Calculated properties

When Cl6KNaTe (P312, no. 149) is calculated with PBEsol, the stiffness matrix element C44 is 5.72 GPa, the maximum zone-centre vibrational frequency of the computational cell is 275.3 cm-1, the Poisson's ratio (Voigt–Reuss–Hill average) is 0.327, the speed of sound (longitudinal, polycrystalline) is 2.649 km/s, the isotropic aggregate VS is 1.343 km/s and the elastic Debye temperature θD is 142.6 K.

We ran PET-OMat-S (machine-learned potential) on AsB7N2P4 (R3m, no. 160) and found that its incompressibility is 170 GPa.

When C11b AlCr2 (-0.8% biaxial strain in the (110) plane) is calculated with MACE-MPA-0 (machine-learned potential), the strain energy Es is 1.646 meV/atom and the average in-plane stress (σxx + σyy)/2 (tensile > 0) is -2.595 GPa.

When Re2SSeTe2 (R3m, no. 160) is calculated with HISS, the computed bandgap energy is 0.00 eV.

We ran r2SCAN on Pd2PtSc (P4/mmm, no. 123) and found that its V/N is 15.7 Å³ per atom.

We ran PET-OMat-S (machine-learned potential) on BiSbTi2Zr2 (Cmcm, no. 63) and found that its formation energy per atom is -0.30 eV/atom.

We ran r²SCAN+D4 on indium oxide (C2/m, no. 12) (-1.5% uniaxial strain along [100]) and found that its computed bandgap energy is 1.29 eV. In experiments on unstrained In2O3 (Ia-3), the band gap is 2.6 eV.

When CaSn2SrTe4 (P2/m, no. 10) is calculated with HSE06, the computed bandgap energy is 1.58 eV.